[r2SCAN+rVV10] BaSrMgRh [R3m] (remark: metallic, and in good metals electrons carry most of the heat): ratio of bulk modulus to shear modulus = 3.94, longitudinal wave velocity = 2.56 km/s, v_t = 1.12 km/s, average elastic wave velocity v_m = 1.26 km/s, Debye temperature θ_D = 113 K, minimum phonon thermal conductivity = 0.24 W/m·K
[r2SCAN] RbZn2(HPO4)(PO4) [P-1]: H NQCC (absolute value) = 0.184 MHz, position of the highest-frequency peak in the hydrogen NQR spectrum = 0.144 MHz
[r2SCAN] BaSc4In5 [P4/mmm] (remark: metallic, and in good metals electrons carry most of the heat): ratio of bulk modulus to shear modulus = 2.58, longitudinal wave velocity = 3.82 km/s, v_t = 1.93 km/s, average elastic wave velocity v_m = 2.16 km/s, Debye temperature θ_D = 220 K, minimum phonon thermal conductivity = 0.50 W/m·K
[r2SCAN+rVV10] lead ferrocyanide [P-3]: shortest C–N distance = 1.17 Å, shortest Fe–C distance = 1.87 Å, shortest Pb–N distance = 2.43 Å
[r2SCAN] C16H18ClNO3 [P-1]: non-SOC r2SCAN band gap = 1.37 eV
[HSE06] AgMnPuO6 [P-31c]: calculated bandgap = 1.21 eV
[r2SCAN] Sr2BiMnS5 [Cmc21]: maximum spin moment within an atomic sphere = 3.46 μ_B, energy of the lowest competing magnetic order relative to the lowest altermagnetic order = -14 meV per magnetic atom
[HSE06] Pd8Cu2S [Immm]: calculated bandgap = 0.00 eV
[r2SCAN+rVV10] CaCuVTe3 [P21/m]: resistivity–mean free path product along the worst axis = 98.6 ×10⁻¹⁶ Ω m², current spin polarisation P = 56 %
[HSE06] BaAgCmSe3 [Cmcm]: calculated smallest valence-to-conduction band separation at the same k-point = 2.40 eV, bandgap calculated with spin–orbit coupling (SOC) = 1.99 eV
[r2SCAN] Mg2PdBi [Pmma]: Bader partial charge averaged over Mg sites = 1.51 e, Bader partial charge averaged over Pd sites = -2.14 e, Bader partial charge averaged over Bi sites = -0.88 e
[r2SCAN+rVV10] Rb4Ca3Br10 [I4/mmm]: m_h* (ab plane) = 3.4 m_0, hole effective mass along c = 3.6 m_0
[r2SCAN] HfRhPtAu [I-4m2]: mean Bader atomic volume of hafnium = 12.0 Å^3, mean Bader atomic volume of rhodium = 16.5 Å^3, mean Bader atomic volume of platinum = 18.9 Å^3, mean Bader atomic volume of gold = 17.9 Å^3
[r2SCAN+rVV10 shifted to the HSE06 gap] GeAsS [Pnna]: direct absorption edge (α = 1 μm⁻¹) = 2.78 eV, calculated onset–gap separation (E_onset − E_gap) = 0.19 eV, direct absorption edge (α = 10 μm⁻¹) = 2.90 eV, optical absorption coefficient for vertical transitions at a wavelength of 589 nm = 0.00 per μm, ideal solar cell efficiency for a 0.5 μm thick absorber with direct absorption only = 6.8 %
[r2SCAN] ordered Ta0.5Nb0.5Mo [Fm-3m]: mean Bader atomic volume of tantalum = 15.9 Å^3, mean Bader atomic volume of niobium = 14.7 Å^3, mean Bader atomic volume of molybdenum = 18.0 Å^3
[r2SCAN+rVV10] NbHS2 [R3m]: energy above the convex hull = 0.0 meV per atom, cohesive energy = 4.81 eV atom⁻¹, density = 4.33 g/cm³